LiLa2NbO6 in P21/c by HSE -> static ε_r 34.9
GeSi2O6 in C2/c by r²SCAN -> static ε_r 4.3
powellite (calcium molybdenum oxide) by r²SCAN -> static ε_r 10.9; vs experiment: static permittivity 9.5 (scheelite, ceramic, microwave, 2% Mo excess, sintered at 1000 C)
MgZn2Se3 in Cmc21 by HSEsol -> static ε_r 8.1
monoclinic copper germanium sulphide by r²SCAN -> static ε_r 13.9
calcium ferrite-type MgAl2O4 in Pnma by r2SCAN0 -> static ε_r 14.3; vs experiment: MgAl2O4 (spinel, Fd-3m): static permittivity 8.2 (ceramic, at 1 MHz)
Ba2Al6O11 in Pnnm by PBE0 -> static ε_r 10.4
Ba3Lu4O9 in R3 by r2SCAN0 -> static ε_r 26.0